Calculated properties

We ran r2SCAN on CuRb5O2Te (P4/mmm) (cell parameters taken from Cs5CuO2Te) and found that its bulk modulus B is 10 GPa.
We ran r2SCAN on In4AgNi2 (R-3m) and found that its bulk modulus B is 81 GPa.
When Al4ZnAs4Te (R3m) is calculated with r2SCAN, the bulk modulus B is 70 GPa.
When MoNb4Ge3 (I4/mcm) is calculated with PET-MAD-S 1.6 (machine-learned potential), the bulk modulus B is 174 GPa.